* NbW$_4$CN$_4$ [P3m1]: optPBE-vdW density of electronic states g(E) within roughly 0.4 eV on either side of the Fermi level 0.392 states/eV per atom
* YCu2O4 [I41/a]: r²SCAN density of electronic states g(E) within roughly 0.4 eV on either side of the Fermi level 0.231 states/eV per atom, spin polarisation of the electronic states near the Fermi level 88.70 %, maximum local spin moment 0.351 μB
* TaNb2WS8 [R3m], neutral Ta-on-Nb antisite (site 2 of 2), 36-atom cell: vdW-DF-cx density of electronic states g(E) within roughly 0.4 eV on either side of the Fermi level 0.523 states/eV per atom
* LaRh$_6$Sn$_4$ [P$\bar{6}$m2], lead on the tin site ($\mathrm{Pb_{Sn}}$) (9-fold site), 1 in every 12 substituted: PBEsol density of electronic states g(E) within roughly 0.4 eV on either side of the Fermi level 0.503 states/eV per atom
* TaB$_2$ (tantalum diboride) [P$\bar{3}$m1], yttrium on the tantalum site ($\mathrm{Y_{Ta}}$), 1 in every 18 substituted: r²SCAN density of electronic states g(E) within roughly 0.4 eV on either side of the Fermi level 0.296 states/eV per atom
* Pd11PtAl4 [Amm2]: PBEsol density of electronic states g(E) within roughly 0.4 eV on either side of the Fermi level 0.621 states/eV per atom, alloy formation enthalpy from the P4/mbm parent compounds Pt$_3$Al and Pd$_3$Al -3.005 meV/atom
* ScIrCoB$_2$ [I$\bar{4}$m2], neutral iridium vacancy ($\mathrm{V_{Ir}}$), supercell size: 25 atoms: HSE12s (remark: doubtful: the average over energy may be far from the value at the Fermi level itself, and can even change the other way) density of electronic states g(E) within roughly 0.4 eV on either side of the Fermi level 0.327 states/eV per atom
* La$_2$Rh$_4$ZnGa$_3$ [P$\bar{4}$m2]: HSE06 density of electronic states g(E) within roughly 0.4 eV on either side of the Fermi level 0.380 states/eV per atom
* Hf$_3$Co$_3$Ga [Cmcm]: HSE06 density of electronic states g(E) within roughly 0.4 eV on either side of the Fermi level 0.502 states/eV per atom
* Sr$_2$Ag$_3$ZnAl$_4$ [C222], indium on the silver site ($\mathrm{In_{Ag}}$) (4-fold site), 1 in every 9 substituted: N12 density of electronic states g(E) within roughly 0.4 eV on either side of the Fermi level 0.456 states/eV per atom
* ZrPd$_4$Al$_3$ [R$\bar{3}$m], tantalum on the zirconium site ($\mathrm{Ta_{Zr}}$), 1 in every 4 substituted: r²SCAN density of electronic states g(E) within roughly 0.4 eV on either side of the Fermi level 0.481 states/eV per atom
* HfFe$_6$Zn$_6$ [C2/m], neutral zinc vacancy ($\mathrm{V_{Zn}}$) (site 3 of 3), supercell size: 26 atoms: r²SCAN density of electronic states g(E) within roughly 0.4 eV on either side of the Fermi level 0.610 states/eV per atom, spin polarisation of the electronic states near the Fermi level -34.03 %, total spin moment per cell 27.27 μB, maximum local spin moment 2.737 μB
* FePd$_8$Ni$_2$ [C2/m]: N12 density of electronic states g(E) within roughly 0.4 eV on either side of the Fermi level 1.305 states/eV per atom, spin polarisation of the electronic states near the Fermi level -43.68 %, maximum local spin moment 3.133 μB
* In$_2$Sb$_2$SeTe$_5$ [Cm], neutral tellurium vacancy ($\mathrm{V_{Te}}$) (site 3 of 5), supercell size: 30 atoms: rVV10 density of electronic states g(E) within roughly 0.4 eV on either side of the Fermi level 0.400 states/eV per atom
* TiCoNi$_6$ [P4/mmm], lithium on the nickel site ($\mathrm{Li_{Ni}}$) (site 1 of 2), 1 in every 24 substituted: r²SCAN density of electronic states g(E) within roughly 0.4 eV on either side of the Fermi level 0.769 states/eV per atom, spin polarisation of the electronic states near the Fermi level -63.64 %, total spin moment per cell 15.61 μB, maximum local spin moment 2.163 μB
* Cu$_2$GeS$_3$ (copper germanium sulfide) [Imm2], tin on the sulfur site ($\mathrm{Sn_{S}}$) (next to 2 Cu and 2 Ge), 1 in every 15 substituted: optB86b-vdW (remark: doubtful: the average over energy may be far from the value at the Fermi level itself, and can even change the other way) density of electronic states g(E) within roughly 0.4 eV on either side of the Fermi level 0.187 states/eV per atom
* Mg$_2$ZrFeRh$_4$ [P4/mmm], copper on the magnesium site ($\mathrm{Cu_{Mg}}$) (site 1 of 2), 1 in every 8 substituted: PBEsol density of electronic states g(E) within roughly 0.4 eV on either side of the Fermi level 0.463 states/eV per atom, spin polarisation of the electronic states near the Fermi level 0.22 %, total spin moment per cell 16.83 μB, maximum local spin moment 3.232 μB
* MgAgF$_4$ [P2$_1$/c], neutral fluorine vacancy ($\mathrm{V_{F}}$) (3-fold site), supercell size: 24 atoms: rev-vdW-DF2 density of electronic states g(E) within roughly 0.4 eV on either side of the Fermi level 0.351 states/eV per atom
* CoNi5Ge2 [Pbam]: LDA density of electronic states g(E) within roughly 0.4 eV on either side of the Fermi level 0.965 states/eV per atom, spin polarisation of the electronic states near the Fermi level -18.03 %, maximum local spin moment 0.429 μB
* LaAuCu$_4$ [F$\bar{4}$3m], silver on the gold site ($\mathrm{Ag_{Au}}$), 1 in every 4 substituted: vdW-DF-C09 density of electronic states g(E) within roughly 0.4 eV on either side of the Fermi level 0.453 states/eV per atom
* ScZr4N4 [I4/m], Y substituting for Sc, 1 in 4: r²SCAN density of electronic states g(E) within roughly 0.4 eV on either side of the Fermi level 0.349 states/eV per atom
* YPtPdIn [P$\bar{3}$m1], neutral platinum vacancy ($\mathrm{V_{Pt}}$), supercell size: 32 atoms: PBEsol density of electronic states g(E) within roughly 0.4 eV on either side of the Fermi level 0.536 states/eV per atom
* Pt$_3$Pd$_4$Au [C2/m], neutral gold-on-platinum antisite ($\mathrm{Au_{Pt}}$) (next to 8 Pd and 4 Pt), supercell size: 32 atoms: HSE06 density of electronic states g(E) within roughly 0.4 eV on either side of the Fermi level 1.080 states/eV per atom
* CaMg4Rh [Pmma], neutral Mg-on-Rh antisite, 24-atom cell: PBEsol density of electronic states g(E) within roughly 0.4 eV on either side of the Fermi level 0.557 states/eV per atom